Computed values

DFT-r2SCAN gives SrCa2Pd7B2 (R-3m) an average partial charge on strontium by Bader partitioning of 1.36 e, an average partial charge on calcium by Bader partitioning of 1.37 e, an average partial charge on palladium by Bader partitioning of -0.61 e and an average partial charge on boron by Bader partitioning of 0.09 e.